Computed values

formula, symmetry, case, theory, me* [m0]
Pb2ScBiO6, "Fm-3m, No. 225", at the lattice parameters of Pb2ScNbO6, DFT (r2SCAN), 0.39